DFT results

crystal & system & functional & remark & result \\
\hline
clean Ru(0001) & tricarbonyl(trimethylenemethane)ruthenium adsorbed on a full inhibitor layer of phenylphosphonic acid (bound by PhPO3H2 → PC6H6O3* + ½ H2; 1.9 per nm²), less one molecule per cell,, cell footprint 1.57 nm², gas pressure set to 10 Pa & transition-state theory on optB88-vdW//r2SCAN+rVV10 & not checked against measurements; with estimated vibrations & log10 of the equilibrium fractional coverage by the intact molecule at 250 °C, ignoring reactions 0.0 \\
a-HfO$_{2}$ slab with 6.7 surface OH per nm² & reaction O-H* + Hf(NMe2)4 → O-Hf(NMe2)3* + HNMe2 (Hf(NMe2)4 = tetrakis(dimethylamido)hafnium) at a full inhibitor layer of octylphosphonic acid (bound by OctPO3H2 + OH* → PC8H17O3* + H* + H2O; 5.0 per nm²), cell footprint 1.19 nm², gas pressure set to 10 Pa & transition-state theory on rev-vdW-DF2//r2SCAN+rVV10 & not checked against measurements; from a constrained structure, not a true saddle; one patch of a glass that a learned potential made; the final products' energy is unknown; the reference layer relaxed to a lower form; with estimated vibrations & log10 of the net turnover frequency in s⁻¹ at 150 °C, neglecting competing reactions -193.5; log10 of the net turnover frequency in s⁻¹ at 250 °C, neglecting competing reactions -157.6; log10 of the net turnover frequency in s⁻¹ at 350 °C, neglecting competing reactions -133.1 \\
clean W(110) & (tert-butylimido)tris(dimethylamido)tantalum adsorbed on a full inhibitor layer of butanethiol (bound by BuSH → C4H9S* + ½ H2; 6.1 per nm²), cell footprint 1.48 nm², gas pressure set to 10 Pa & transition-state theory on optB88-vdW//r2SCAN+rVV10 & not checked against measurements; with estimated vibrations & log10 of the equilibrium fractional coverage by the intact molecule at 250 °C, ignoring reactions -9.1 \\
clean (100) surface of TiN & reaction C4H12NSi* → CH3* + C3H9NSi* at a full inhibitor layer of bis(dimethylamino)dimethylsilane (bound by SiMe2(NMe2)2 → SiC4H12N* + C2H6N*; 1.1 per nm²), 1.78 nm² of surface per supercell & RPBE//r2SCAN+rVV10 & r2SCAN+rVV10 missed its lab check on layers' densities and losses; the products may lie far above their lowest places & E$_{rxn}$, adsorbed final state 1.54 eV \\
α-cristobalite SiO2(101) with 4.9 OCH3 per nm² & reaction OMe* + MoOCl4 → Cl* + MoOCl3(OMe), 1.63 nm² cell, gas at 10 Pa & transition-state theory on optB88-vdW//r2SCAN+rVV10 & r2SCAN+rVV10 missed its lab check on sticking probabilities & Arrhenius activation energy of the reaction from the adsorbed state at 250 °C 1.32 eV; log10 of the surface reaction rate constant relative to the adsorbed state, k in s⁻¹, T = 250 °C -0.9; log10 k$_{r}$ (reverse reaction, k$_{r}$ in s⁻¹) at 250 °C 2.1; log10 of the reactive sticking coefficient at 250 °C -11.8 \\